Computed values

- TiCl₄ adsorbed on 4H-SiC(0001) with monolayer H termination of the top Si atoms, coverage 1.02 per nm², intact: r2SCAN+rVV10 shortest nonbonded distance from adsorbate Cl to surface H 3.06 Å, largest change in Ti-Cl bond length on adsorption 0.001 Å
- Si₂Cl₆ on the (0001) face of β-Si₃N₄ with surface densities of 6.0 nm⁻² F and 6.0 nm⁻² NH, coverage 0.67 per nm², intact: r2SCAN+rVV10 shortest nonbonded distance from adsorbate Cl to surface H 2.70 Å, largest change in Si-Si bond length on adsorption 0.032 Å, largest change in Si-Cl bond length on adsorption 0.012 Å